| crystal | system | method | remark | ¹⁷O NMR quadrupolar coupling parameter C_Q [MHz] |
|---|---|---|---|---|
| non-crystalline InGaZnO₄ | O atom (bonded to 2 In, 1 Ga and 1 Zn; to 1 In, 1 Ga and 2 Zn without the defect; 2.35 Å from the defect) at an O vacancy (charge +2; the missing O was bonded to 1 In and 3 Zn; nearest metals Zn at 2.0 Å, In at 2.2 Å, Zn at 2.4 Å, Zn at 2.7 Å and Zn at 3.3 Å) | LAK on r2SCAN geometries | such values missed their lab check; a learned potential made the glass; includes a lasting rearrangement of the glass | 2.63 |